DFT results

We ran DFT (PBEsol) on BaNiGe (P4/nmm) and found that its VRH Poisson's ratio is 0.249, its vL (polycrystal) is 2.680 km s⁻¹, its aggregate shear-wave velocity VS is 1.550 km s⁻¹ and its Debye temperature from elastic wave velocities is 171.6 K.

When Sr2AsCl (R-3m) is calculated with BEEF-vdW, the Debye temperature from elastic wave velocities is 221.6 K.

When IrSiTe (P21/c) is calculated with GAM, the CBM effective mass is 0.81 mₑ.

When ScTaO4 (I-4m2) is calculated with TASK, the hole effective mass (harmonic mean over directions) is 1.913 mₑ.

When Zr2Nb2AlGa (Cmcm) is calculated with r2SCAN meta-GGA, the mean interatomic distance between aluminum and its 9 nearest neighbouring atoms is 2.828 Å.

We ran PET-OMAD-S (machine-learned potential) on HfCoNiSi3 (R3m) (under biaxial strain of +0.5% in the (0001) plane) and found that its atomic volume is 14 Å^3/atom.

We ran DFT-LDA on Li2Nb2Se3O (P3m1) (remark: without LO-TO splitting) and found that its maximum zone-center phonon frequency (no LO-TO splitting) is 492 cm-1.

We ran r²SCAN+rVV10 on AuC2N3 (Cmcm) (+2.4% equibiaxial strain in (001), other strain components zero) and found that its energy relative to the unstrained structure is 1.992 meV/atom and its mean biaxial stress (tension positive) is 0.907 GPa.

We ran mBJ on Al2TaNbO8 (Imm2) and found that its CBM effective mass is 2.48 mₑ.

When Li2MgZnAs2 (P-4m2) (1/1 superlattice) is calculated with DFT-LDA, the atomic volume is 18 Å^3/atom.

We ran r2SCAN meta-GGA on Cs3SeO4H (P-43m) and found that its calculated band-gap energy is 2.3 eV.

We ran r²SCAN+D4 on Ga3AlAs4 (P-4m2) and found that its atomic volume is 23 Å^3/atom.